{"compound": "(V_As + O) near the interface of cation-terminated In0.5Ga0.5As(001) with overlying Al2O3", "system": "2.0 Å into the In0.5Ga0.5As from interface 1, its upper cation-terminated (001) face against Al2O3", "method": "DFT-HSE06", "remark": "one site in one model; includes a wider rearrangement of the stack; not checked against measurements", "Eb(O) at constant q = +1 (vs. free O atom, Eb > 0 means bound) [eV]": 5.66, "Eb(O) at constant q = 0 (vs. free O atom, Eb > 0 means bound) [eV]": 5.33, "Eb(O) at constant q = -1 (vs. free O atom, Eb > 0 means bound) [eV]": 5.20, "binding energy (BE) relative to gas-phase atomic O (EF − E_VBM = 0 in In0.5Ga0.5As, positive means bound) [eV]": 5.66, "energy released on binding a free O atom with the Fermi level in the middle of the In0.5Ga0.5As band gap [eV]": 5.66, "binding energy with respect to free atomic oxygen for a Fermi level at the In0.5Ga0.5As conduction-band edge (positive means favourable) [eV]": 5.66}